DFT results

monoclinic hafnium oxide, Li_Hf defect, spin magnetic moments of 2 and 1 μB in charge states +1 and 0, respectively / HISS (remark: the same atoms are lower as another defect; the host also self-traps holes; such values missed their lab check) / optical ionization energy (vertical) for hole detrapping from charge +1: 2.86 eV
alpha-gallium nitride, Rhᵢ defect, net spin moment: 1 μB for charge 0, 0 μB for charge -1, metastable defect configuration for charge 0 / r²SCAN (remark: such energies were too low in their lab check) / vertical photoionization energy for electron emission from charge state -1: 0.93 eV / vertical luminescence energy for valence-band hole capture, initial defect charge -1: 1.43 eV